Calculated properties

At the r2SCAN+rVV10 level, the reaction OH(surface) + HBr(g) → Br(surface) + H2O(g) on GaN(0001) having three Ga–OH and one Ga–H2O per four top-layer Ga atoms, with 1.0 Ga–OH per nm² then converted to Ga–Br (surface unit cell of 1.05 nm²) (remark: not checked against measurements; the polar slab has an unscreened field; the starting surface has a lower form) shows a coverage-averaged reaction energy, 0 → this coverage of -0.77 eV.
According to r2SCAN, an O atom (bonded to 2 In, 1 Ga and 1 Zn; 3.52 Å from the defect) at an O vacancy holding one H (charge -1; as H on metal; the missing O was bonded to 3 In and 1 Zn; nearest metals Ga at 1.7 Å, In at 1.7 Å, In at 2.5 Å, In at 2.9 Å and Zn at 3.2 Å) in In-Ga-Zn oxide (amorphous, 4:1:1 metal atomic ratio) (remark: not checked against measurements; a learned potential made the glass; metals trap two of the electrons, and in HSE06 such forms are almost never as stable as charge +1; without the cell's charged background, about 0.2 eV higher per unit of positive charge; with the core hole its sign may differ) has an initial-state ΔBE(O 1s) vs. the O mean in the defect-free film of -0.08 eV and an initial-state chemical shift of the O 1s XPS binding energy from the same atom's defect-free value of 0.18 eV.
According to PBEsol, calcium-doped tetragonal HfO2 (space group P42/nmc) with Ca on 6.25% of its cation sites and compensating vacancies on 3.12% of its O sites (in-plane cell vectors of the polar phase's (001) plane scaled by +2% biaxial strain, own orientation of lowest energy, one special quasi-random Hf30Ca2O62 cell) (remark: the same calculation in r2SCAN+rVV10 missed its lab check; the tetragonal cell is distorted, and is tetragonal only on average) has a one third of the trace of the static dielectric tensor at fixed strain of 32.9, a strain-clamped static relative permittivity normal to the film, fourfold axis perpendicular to the film normal of 40.4, a smallest principal static relative permittivity, strain-clamped of 24.1, an intermediate principal static dielectric constant at constant strain of 31.7 and a largest principal static relative permittivity ε^S of 43.0.
At the CCSD(T)//ωB97X-D3(BJ) level, the gas-phase dissociative electron attachment e⁻ + GaF(OH)2 → GaF(OH)⁻ + OH (remark: not checked against measurements) shows a thermochemical reaction threshold ΔE(0 K) of 1.90 eV.
At the transition-state theory on rev-vdW-DF2//r2SCAN+rVV10 level, (cyclopentadienyl)tris(dimethylamido)hafnium adsorbed on a full inhibitor layer of pivalic acid (bound by tBuCOOH → C5H9O2* + ½ H2; 3.8 per nm²) on clean Ru(0001) (1.57 nm² surface unit cell, gas-phase pressure of 10 Pa) (remark: not checked against measurements; with estimated vibrations) shows a log10(θ) at adsorption-desorption equilibrium for the intact molecule, 250 °C, reactions ignored of -10.8.
At the r2SCAN on r2SCAN+rVV10 geometries level, a vacuum-separated HfO2 (001) slab containing 6 cation planes and constructed from the tetragonal structure (space group P42/nmc) (4 adsorbed H2O per face per 25 Å² surface unit cell, indices based on a 3.6 × 3.6 × 5.2 Å unit cell) (remark: not checked against measurements) shows an energy of the parent bulk crystal relative to the bulk monoclinic (P21/c) phase of 147.5 meV per cation.
At the r2SCAN+rVV10 level, Hf0.5Zr0.5O2:(La,F) in the polar Pca2₁ phase, 6.25% cation-site La and 3.12% anion-site F (fully relaxed, one Hf15Zr15La2O62F2 special quasirandom structure (SQS), single-domain, x_1 along the long axis and x_3 along P, with P referenced to fluorite) (remark: not checked against measurements) shows a piezoelectric modulus d33 of -2.7 pm/V, a piezoelectric modulus d31 of -3.2 pm/V, a piezoelectric modulus d32 of -1.7 pm/V, a piezoelectric modulus d15 of -3.1 pm/V, a piezoelectric modulus d24 of 8.5 pm/V and a piezoelectric strain coefficient d33,f of a laterally clamped film, along c of -4.28 pm/V.
According to HSE06 on r2SCAN geometries, an O atom (bonded to 2 Ga and 1 Zn; 3.62 Å from the defect) (the higher in coupling of 2 such) at interstitial H (charge -1; as a hydroxyl; nearest metals Ga at 2.4 Å, Zn at 2.6 Å, In at 2.9 Å, Zn at 3.0 Å and Zn at 3.0 Å) in In-Ga-Zn oxide (amorphous, 1:3:2 metal atomic ratio) (remark: such values missed their lab check; a learned potential made the glass; metals trap two of the electrons, and in HSE06 such forms are almost never as stable as charge +1; includes a lasting rearrangement of the glass) has an oxygen-17 quadrupolar coupling C_Q of 6.06 MHz.
According to B2GP-PLYP-D3(BJ)//ωB97X-D3(BJ), the PtCl⁺ + CO + 2e⁻ channel in electron ionization of gas-phase PtCl(CO) (remark: not checked against measurements) has a thermochemical reaction threshold ΔE(0 K) of 12.31 eV.
According to transition-state theory on rev-vdW-DF2//r2SCAN+rVV10, Mo(CO)6 adsorbed on a full inhibitor layer of benzotriazole (bound by benzotriazole → C6H5N3*; 2.0 per nm²), less one molecule per cell, on clean Mo(110) (1.54 nm² surface unit cell) (remark: not checked against measurements; the adsorbed molecule has taken so much charge that it has all but reacted; with estimated vibrations) has an Arrhenius Ea for molecular desorption at 250 °C of 4.91 eV, a log10 of the molecular desorption rate constant in s⁻¹ at 150 °C of -37.9, a log10 of the molecular desorption rate constant in s⁻¹ at 250 °C of -26.7 and a log10 of the molecular desorption rate constant in s⁻¹ at 350 °C of -19.2.
At the PBEsol ΔSCF on r2SCAN geometries level, a gallium–bismuth defect pair (Ga_Si–Bi_Si) in diamond cubic silicon [Fd-3m, No. 227] (charge 0, atom: Si with 3 Si at 2.34 Å and 1 Ga at 2.36 Å, 2.4 Å from the defect) (remark: such values missed their lab check; one k-point can split like atoms by about 0.3 eV; the frozen core may make Si's shifts 10 to 20% too large) shows a Si 2p core-electron binding energy shift (ΔCEBE) relative to the pristine lattice of -0.33 eV.
According to ωB97M-V/C-PCM//B3LYP-D4, the oxidation of the Ge–Ge bond in the germanium cluster model GeH2F–GeH3 by HO2⁻ in aqueous solution (extra explicit H2O: 3, etchant: 1 mol/L, reaction type: multistep oxidation) (remark: this method missed its lab check; probably too high, as this functional overestimates saddles with a long O-O bond; ωB97M-V's barriers for Ge and SiGe are far above those from measured etch rates) has a Gibbs free energy barrier at 25 °C (largest rise from the reactants or any preceding minimum) of 87.3 kJ/mol and a common logarithm of the transition-state theory (TST) rate per bond per second in 1 molar etchant at 25 °C of -2.5.
According to r2SCAN-D4//ωB97X-D3(BJ), the gas-phase oxidative addition of H2O to Rh(acac) giving RhH(acac)(OH) (acac: acetylacetonate) (remark: the same calculation in ωB97M-V missed its lab check on activation energies; a ground state's spin is unsure) has an enthalpy of the singlet transition state relative to the separated reactants at 298 K of -55.3 kJ/mol.
At the PBEsol on rescaled r2SCAN geometries level, a free-standing 0.97 nm diameter [110] nanowire of Ir [Fm-3m] (14 atoms per repeat) (remark: functionals differ widely on its moments) shows a maximum atomic magnetic moment of 0.15 μ_B, a lowest signed atom-resolved magnetic moment (positive along the largest moment) of 0.00 μ_B and a summed site magnetic moments Σm_i per 14-atom cell of 1.04 μ_B.
At the HSE06 level, a vacancy–carbon defect pair (v_O–C_Si) in low quartz (silica) (charge +1, spin 1/2, about C1 symmetry, nucleus: Si with 3 O at 1.62 Å, with the most spin) (remark: this charge is never the stable one) shows an integrated spin magnetization in the atom's Voronoi volume of 0.695 electrons, a PAW-sphere s spin population of the atom of 0.118 electrons, a PAW-sphere p spin population of the atom of 0.158 electrons and a d-projected spin magnetization within the atom's PAW sphere of 0.021 electrons.
According to RPBE at r2SCAN's lattice, aluminum replacing lanthanum (Al_La) in hexagonal lanthanum oxide (charge 0, C3 but nearly C3v symmetry, local vibrational mode: the 2nd highest of 3, mostly of atoms other than the defect's Al) (remark: its lab check passed, but had no case like this) has a vibrational frequency in the harmonic approximation of 640 cm-1.